{"compound": "Hg4Mg3Se2Te5", "space_group": "R3m", "method": "DFT-HSE06", "theoretical direct band gap [eV]": 0.304}
{"compound": "S1 Se2 Sn5 Te2", "space_group": "R3m", "method": "DFT-r2SCAN", "remark": "doubtful: the gap is so narrow that the bands may be inverted", "electron band mass [m₀]": 0.17}
{"compound": "Cd1 Li1 Na1 O2", "space_group": "C2/m", "system": "+2.25% biaxial strain in the (001) plane", "method": "DFT-r2SCAN", "volume [A^3/atom]": 13.2}
{"compound": "Ba2 Ca1 Ru1 S6", "space_group": "I4/m", "method": "SevenNet-l3i5 (machine-learned potential)", "B_0 [GPa]": 53}
{"compound": "As2 Ba1 O11 Ta2", "space_group": "R-3m", "system": "+1.2% biaxial strain in the (11-20) plane", "method": "DFT-PBEsol", "lowest zone-center optical phonon frequency (negative if imaginary) [cm^-1]": -68.73, "ε_∞ (isotropic average)": 3.925, "isotropically averaged refractive index n(λ → ∞)": 1.981}
{"compound": "Au1 Ca2", "space_group": "I4/mmm", "method": "SCAN", "remark": "doubtful", "density of electronic states g(E) within roughly 0.2 eV on either side of the Fermi level [states/eV per atom]": 0.699, "mean Fermi velocity ⟨v_F⟩ [10⁵ m/s]": 5.170}
{"compound": "CaGaSi", "space_group": "Pmmm", "system": "on the lattice of SrGaSi", "method": "rVV10", "density of electronic states g(E) within roughly 0.2 eV on either side of the Fermi level [states/eV per atom]": 0.398}
{"compound": "Au1 Ca2 Ga3", "space_group": "Cm", "system": "-0.8% uniaxial strain along [001]", "method": "DFT-r2SCAN", "distance from gallium to the furthest atom in its first coordination sphere [Å]": 3.322, "average lateral strain [%]": 0.171}
{"compound": "C3 V2 Zr4", "space_group": "P31m", "method": "mBEEF", "volume [A^3/atom]": 14.9}
{"compound": "Co1 Ga2", "space_group": "P4/mmm", "method": "vdW-DF3-opt2", "volume [A^3/atom]": 14.7}
{"compound": "C2 Nb2 Si1 W1", "space_group": "P63/mmc", "method": "DFT-HSE06", "density of electronic states g(E) within roughly 0.4 eV on either side of the Fermi level [states/eV per atom]": 0.442, "G_H [GPa]": 111.7, "Hill-averaged Young's modulus [GPa]": 293.8, "C11 [GPa]": 385.9, "C12 [GPa]": 210.2, "C13 [GPa]": 214.2}
{"compound": "Cs3Li3P2", "space_group": "R-3m", "method": "DFT-r2SCAN", "lowest zone-center optical phonon frequency (negative if imaginary) [cm^-1]": 34.99, "ε_∞ (isotropic average)": 5.132, "isotropically averaged refractive index n(λ → ∞)": 2.265, "Δn (n_e − n_o)": 0.032}